First-principles data

Q: What does DFT-r2SCAN give for AuF4 (Fdd2)?
A: The upper bound to the double-well depth of the polar distortion is 22.1 meV/atom and the energy difference ΔE (non-polar reference minus polar structure) is 22.1 meV/atom.

Q: What does r²SCAN+rVV10 give for SrCaZnBi2 intermetallic (Cmc21, #36)?
A: The upper bound to the double-well depth of the polar distortion is 38.7 meV/atom and the energy difference ΔE (non-polar reference minus polar structure) is 38.7 meV/atom.

Q: What does DFT-r2SCAN give for LiNbO3-type PbZnO3?
A: The upper bound to the double-well depth of the polar distortion is 42.8 meV/atom and the energy difference ΔE (non-polar reference minus polar structure) is 42.8 meV/atom.

Task: estimate the r²SCAN+rVV10 result for W3Te2Se4 (P3m1, #156).
Answer: upper bound to the double-well depth of the polar distortion 44.9 meV/atom and energy difference ΔE (non-polar reference minus polar structure) 44.9 meV/atom

Q: What does r²SCAN+rVV10 give for Ca2ZnBiSb (Cmc21)?
A: The upper bound to the double-well depth of the polar distortion is 42.9 meV/atom and the energy difference ΔE (non-polar reference minus polar structure) is 42.9 meV/atom.

Task: estimate the r²SCAN+rVV10 result for the bismuth scandium sulfide BiScS2 (P1, #1).
Answer: upper bound to the double-well depth of the polar distortion -12.9 meV/atom and energy difference ΔE (non-polar reference minus polar structure) -12.9 meV/atom

Task: estimate the DFT-r2SCAN result for the barium copper fluoride BaCu2F8 (C2, #5).
Answer: upper bound to the double-well depth of the polar distortion -5.4 meV/atom and energy difference ΔE (non-polar reference minus polar structure) 217 meV/atom

Q: What does r²SCAN+rVV10 give for the barium mercury sulfide BaHgS2 (Pmc21, #26)?
A: The upper bound to the double-well depth of the polar distortion is 36.3 meV/atom and the energy difference ΔE (non-polar reference minus polar structure) is 83.3 meV/atom.